Simulation summary

crystal, space group, system, method, remark, result
"an SnS-type monolayer of SiGeSe2 (Si and Se above, Ge and Se below)", -, "in a form with the polar displacement turned along the zigzag axis, on the polar form's lattice", DFT-r2SCAN, "not checked against measurements; the gap closes away from the polar form, so it's sensitive to the k-mesh", ΔE vs. the polar structure 1010.01 meV per 4-atom cell
InAl3P4, P-43m, "Zr on Al's site, an ordered alloy", DD-RSH-CAM, less sure for a partly filled d or f shell; this method missed its lab check, E(+/0) - E_VBM 1.71 eV; E_CBM - E(+/0) 0.84 eV
c-elemental silicon, -, "complex formed by As on a lattice site and Pt on a lattice site, total magnetic moment 0 μB for q = +1 and 1 μB for q = 0", DD-r2SCAN + one-dimensional multiphonon theory with HSE06 coupling, "the carrier changes its orbital on the way; from an extrapolated curve; other routes probably dominate; such values missed their lab check badly, and real capture can be far faster", "direct multiphonon hole capture cross-section at 300 K, charge state 0 7.3e-20 cm²"
cubic aluminium antimonide (AlSb), F-43m, "O substituting for Sb at an intrinsic stacking fault (ISF) on (111), in the q = +1 charge state", r2SCAN (VASP), -, Bader charge on O at the site closest to the fault plane -1.7 e; d_min(O–Al) at the site closest to the fault plane 1.931 Å; off-center displacement of O at the site closest to the fault plane 0.75 Å; Bader charge of O far from the fault -1.7 e; shortest nearest-neighbour distance d(O–Al) at a site remote from the fault 1.933 Å; O off-site displacement (far from the fault plane) 0.71 Å
homogeneous gas-phase protolytic reaction between Mo(CH3O)Cl3 and CH3OH producing Mo(CH3O)2Cl2 and HCl, -, -, transition-state theory with Eckart tunneling on r2SCAN-D4//ωB97X-D3(BJ), "the same calculation in ωB97M-V missed its lab check on rates; overstated, as the saddle lies below the reactants", log10 of the high-pressure-limit rate constant (cm³ molecule⁻¹ s⁻¹) at 100 °C -12.5; log10 of the high-pressure-limit rate constant (cm³ molecule⁻¹ s⁻¹) at 200 °C -12.7; log10 of the high-pressure-limit rate constant (cm³ molecule⁻¹ s⁻¹) at 300 °C -13.0; log10 of the high-pressure-limit rate constant (cm³ molecule⁻¹ s⁻¹) at 400 °C -13.2
amorphous In-Ga-Zn oxide (In:Ga:Zn = 3:1:1), -, "O atom (bonded to 1 In and 3 Zn at 2.01 to 2.13 Å), defect-free, quenched sample 8", HSE06 on r2SCAN geometries, such values missed their lab check; a learned potential made the glass, nuclear quadrupole coupling constant C_Q of ¹⁷O 3.85 MHz
the reaction Si3H8* → SiH3SiH2* + SiH3* on Si-terminated tetragonal WSi2(112) precovered with 8.0 Cl per nm², -, 1.24 nm² cell, harmonic transition-state theory on rev-vdW-DF2, "this method missed its lab check on clean surfaces' barriers; the layer has a lower arrangement that the search missed; the surface itself rearranges; counts from the reactant's rearranged layer; the top may be too high, as its layer is in a higher form than the reactant's; may include a further rebuilding of the surface", "log10(reaction probability per collision from the gas) at 300 °C, site blocking by the layer ignored -20.7"
perovskite BaZrO3 with 1 Ge for Zr in 8 formula units, -, "stress-free, space group C2/m, pseudocubic axes a ≤ b ≤ c", DFT-PBEsol, the same calculation in r2SCAN+rVV10 missed its lab check; its symmetry isn't settled, frequency of the soft mode polarized along a 111 cm-1; soft TO mode frequency for E ∥ b 109 cm-1; ω_soft (E ∥ c) 109 cm-1; soft-mode fraction of the ionic dielectric constant along a 0.43; proportion of the ionic dielectric response along b arising from the soft phonon 0.21; fraction of the c-axis ionic permittivity due to the soft mode 0.21
a-In–Ga–Zn–O with cation ratio In:Ga:Zn = 1:3:2, -, "Ga atom (bonded to 4 O; 3.35 Å from the defect) (the higher in coupling of 2 such) at interstitial H (charge -1; as H on metal; nearest metals Ga at 1.8 Å, In at 1.9 Å, Ga at 3.1 Å, Ga at 3.3 Å and Ga at 3.3 Å)", LAK on r2SCAN geometries, such values missed their lab check; a learned potential made the glass; usually not the lowest form at this charge; includes a lasting rearrangement of the glass, ⁷¹Ga quadrupolar coupling constant C_Q 13.9 MHz
"(11-20) face of 4H-SiC, initially bare, after uptake of 7.5 Br per square nanometre", -, "removal of one surface atom as SiBr4(g), surface area of 1.07 nm² per cell", HSE06//r2SCAN+rVV10, not checked against measurements; an upper bound, "E_removal (easiest site found, any ligands from the surface) 2.31 eV"
w-aluminium nitride, -, "complex formed by B substituting for Al and Ca substituting for Al, charge 0, spin 1/2, about Cs symmetry, nucleus: Ca with 4 N at 2.19 to 2.26 Å, part of the defect, 3.0 Å from the atom with the most spin", DD-PBE0 on HSE06 geometries, the isotropic part lacks core polarization, ⁴³Ca Fermi contact coupling 0.52 MHz; anisotropic ⁴³Ca hyperfine constant b (A∥ = a + 2b) -0.24 MHz
diffusion of the Al self-interstitial in bulk corundum Al2O3, -, net charge +3 e, DFT-PBEsol, the same calculation in r2SCAN missed its lab check; no finite-size charge correction, migration energy (E_m) 1.35 eV
beta-trisilicon tetranitride, P6_3/m, "Rh substituting for Si, charge 0, spin 1/2, about Cs symmetry, nucleus: N with 2 Si at 1.69 to 1.71 Å and 1 Rh at 1.95 Å, 1.95 Å from the atom with the most spin, mean of 2 alike", DFT-HSE06, -, smallest-magnitude principal value of the ¹⁴N hyperfine tensor 0.11 MHz; ¹⁴N HFC principal value A_ii (second largest in magnitude) 2.59 MHz; largest-magnitude principal value of the ¹⁴N hyperfine tensor 17.9 MHz; core-polarization contribution to the ¹⁴N isotropic hyperfine coupling constant -4.27 MHz
"splitting of the germanium–oxygen bond of Ge(OH)3-OSiH3, a cluster mimicking the oxide formed from SiGe, by a water molecule in aqueous solution", -, "no extra explicit waters, [etchant] = 1 mol/L, alternative (non-lowest) associative route", DLPNO-CCSD(T)/CBS//B3LYP-D4 plus ωB97M-V/SMD solvation, this method missed its lab check, ΔG‡ at 25 °C (maximum rise in G from the reactants or any prior minimum) 122.0 kJ mol⁻¹
transition state for oxygen diffusion into stepped rhodium(211), -, "5.6 oxygen adatoms per square nanometer (4 per cell), all left on the surface but the most weakly bound, which is between its best surface site and its best buried site no deeper than 2.15 Å", rev-vdW-DF2, -, vertical offset of O above the highest atoms of the clean substrate -2.15 Å; shortest O–Rh distance 1.95 Å; r(O···O) to the closest other O in the layer 3.91 Å; Bader charge on O -0.85 e
cubic trinickel silicide (Ni3Si), Pm-3m, "vacancy-assisted Mo migration, Ni-site substitutional–vacancy pair, vacancy also on the Ni site", DFT-r2SCAN, not checked against measurements; an upper bound; activation energies built on it missed their lab check, "barrier to long-range 3D migration 1.14 eV; peak energy of the highest impurity–vacancy exchange step, measured from the most strongly bound impurity–vacancy pair 0.70 eV"
tetragonal (P42/nmc) ZrO2 with Y on 6.25% of the cation sites and H on 3.12% of the anion sites, -, "stress-free, one quasi-random Zr30Y2O62H2 cell", DFT-r2SCAN, not checked against measurements, theoretical band gap (counting any defect levels) 4.40 eV
substitutional O_N near the interface of SiO2 on a Si3N4 substrate, -, "0.5 Å from interface 2 in a-Si3N4, coordinated by 3 Si", DFT-HSE06, one site in one model; shallow levels aren't counted, "q(E_F = E_VBM), a-Si3N4 1 e; stable charge q with the Fermi energy at the amorphous Si3N4 conduction-band edge -1 e"
"Cl-substituted a-HfO2 that started with 6.7 OH per nm², with 6.7 Cl per nm² replacing OH", -, "recoil ejection of HfCl from the surface, Hf at z_top − 2.37 Å (z_top = highest atom), HfCl kicked as one unit along the outward normal, bonded to the surface via 2 Hf-O and 3 Hf-Cl, A = 1.19 nm², T = 0 K", r2SCAN molecular dynamics, not checked against measurements; a learned potential made the glass, estimated outward kinetic energy of the ejected HfCl2O after a recoil of 15.26 eV 1.11 eV; estimated outward kinetic energy of the ejected HfCl2O after a recoil of 16.57 eV 2.47 eV; estimated outward kinetic energy of the ejected HfCl2O after a recoil of 25.21 eV 9.12 eV
interstitial H in amorphous In-Ti oxide (In:Ti = 5:1), -, "155-atom sample no. 3, Fermi level at the conduction band minimum, against ½H2", DFT-r2SCAN, a learned potential made the glass; not checked against measurements, "formation energy of the most favorable site in the +1 charge state -1.09 eV; E_form at the most stable site (q = -1, hydride only for q = -1) 0.80 eV; defect formation energy at the lowest-energy site (q = -1, OH beside two trapped electrons) 0.11 eV"
Ge(110) with a single hydrogen atom chemisorbed on each first-layer germanium atom, -, "etch step (*Ge)(*GeH)2GeH + Br2(g) → (*Ge)(*GeH)GeHBr + *GeHBr (Br2 breaking the Ge-Ge chain bond), simulation cell of 1.36 nm²", r2SCAN+rVV10, not checked against measurements, "energy of the product state with respect to the non-interacting reactants -1.17 eV; reaction energy E_rxn of product formation at the best site located, referenced to infinitely separated reactants -1.56 eV"
fourth intermediate in the aqueous cleavage of the Si-N bond of Si(NH2)2(OH)-N(SiH3)2 (a cluster model of silicon nitride) by F⁻ with NH4⁺, -, "3 further explicit waters, etchant at 1 mol/L, its parts already together, associative path; at this point: adduct", ωB97M-V/SMD//B3LYP-D4, -, WBI of the Si–N bond to the leaving group 0.36; IAO charge on the central Si atom 1.79 e; IAO charge q(N) of the leaving atom -1.09 e; Wiberg bond order of the new Si–F bond 0.48
gaseous Ti(NHtBu)(OMe)3, -, name: (tert-butylamido)trimethoxotitanium, ωB97M-V//ωB97X-D3(BJ), -, change in cation energy upon geometry optimization from the neutral structure -0.88 eV
reactant adduct in the vapor-phase protolysis step Ga(C2H5)(CH3O)2 + CH3OH → Ga(CH3O)3 + C2H6, -, singlet state, r2SCAN-D4//ωB97X-D3(BJ), not checked against measurements, "enthalpy minus the summed enthalpies of the isolated reactants, all at 298 K -68.7 kJ mol⁻¹"
"Zn-doped InAlP2 (P-4m2, 1.4×10²¹ cm⁻³, 12.5% of In sites substituted)", -, "long-range-ordered alloy, regularly spaced neutral dopants, constrained to the pristine r2SCAN cell, no SO coupling", HSE06 on r2SCAN geometries, not checked against measurements, number of mobile holes per impurity atom 1; theoretical host bandgap before doping 2.265 eV
an extra Br atom in amorphous WN, -, "in one cell, at the most stable site, with nearby atoms W 2.55, W 2.58, W 2.58, N 2.63, N 2.71, N 2.81, N 2.81, W 3.02, W 3.21, W 3.22 Å away, without zero-point energy", PBEsol on rescaled r2SCAN geometries, "not checked against measurements; a site's energy may be too low, if the glass itself settled; a most stable site has a host atom moved to another place, and a lower one may have been missed; a learned potential made the glass", "E_sol (most stable site, per atom, vs. Br2 gas) 0.97 eV"
α-cristobalite SiO2(101) slab bearing 4.9 single silanols (≡Si-OH) per square nanometer of surface, -, "gain peak (mostly the Si-O stretch of O bonded to Mo and Si) in the infrared difference spectrum (after less before, reacting groups only, field normal to the surface, 20 cm-1 line width) of the step O-H* + Mo(NMe2)4 → O-Mo(NMe2)3* + HNMe2, in-plane cell area of 1.6 nm²", r2SCAN+rVV10, such values missed their lab check in r2SCAN+rVV10; the product may have lower forms, vibrational frequency in the harmonic approximation 1059 cm-1
Si3Ge (P-4m2) doped with arsenic to 3.8×10²⁰ cm⁻³ (1.04% of the silicon sites), -, "ordered alloy host, neutral periodic dopants, site surrounded by 2 Si and 2 Ge, undoped r2SCAN lattice kept, Wyckoff site symmetry mm2, no SOC", HSE06 on r2SCAN geometries, "not checked against measurements; another form is close in energy, and other methods may prefer it", height of the Fermi level above the conduction band bottom for rigid-band doping of the pure crystal to the same free-electron density 0.297 eV; Fermi-level DOS of the undoped crystal in the rigid-band approximation (RBA) at the same electron density n 3e+21 per eV per cm³
gaseous AlH3(NHMe2), -, name: (dimethylamine)trihydridoaluminium, binary-encounter-Bethe (BEB) theory on G0W0 levels//ωB97X-D3(BJ), this method missed its lab check, peak electron-impact TICS 12.9 Å²
"vacancy-compensated Sr-doped Pca2₁ Hf0.5Zr0.5O2, Sr on 3.12% of cation sites and vacancies on 1.56% of O sites", -, "biaxially strained (0%) (001) film, single Zr16Hf15SrO63 SQS, coherent polarization reversal through the tetragonal structure", HSE06 on r2SCAN+rVV10 geometries, -, theoretical band gap (at the transition state) 5.38 eV
low-density a-InGaZnO4 model with ρ = 5.24 g·cm⁻³, -, "O atom (neighbours Zn at 1.88 Å (which has 3 O), Zn at 2.00 Å (4 O), Zn at 2.03 Å (4 O), Zn at 2.06 Å (5 O)), no defects, quench #5, broadening = 1 eV, energy calibrated to expt. ZnO peak", LAK with a full core hole on r2SCAN geometries, such values missed their lab check; a learned potential made the glass, O K-edge absorption onset at a cross section of 0.25 Mb 531.54 eV; center of mass of the O K-edge XAS spectrum between 528 and 548 eV 538.43 eV; photon energy of the 1st of 4 absorption maxima at the oxygen K edge 534.3 eV; hν at the 2nd of 4 O K-edge absorption maxima 537.3 eV; O K-edge XANES peak position (peak 3 of 4) 539.1 eV; O K-edge NEXAFS peak position (4th of 4) 543.9 eV
a-In–Ga–Zn–O with cation ratio In:Ga:Zn = 2:1:2, -, "Zn atom (bonded to 3 O; to 4 O without the defect; 2.49 Å from the defect) at an O vacancy with one H 2.2 Å away (charge -1; as H on metal; the missing O was bonded to 1 In and 3 Zn; the metals nearest to the vacant site are Zn at 1.5 Å, In at 1.9 Å, Zn at 2.4 Å, Zn at 2.5 Å and Zn at 3.7 Å)", DFT-r2SCAN, "such values missed their lab check; a learned potential made the glass; metals trap two of the electrons, and in HSE06 such forms are almost never as stable as charge +1", ⁶⁷Zn quadrupole coupling constant (C_Q) 46.2 MHz; η (EFG) 0.38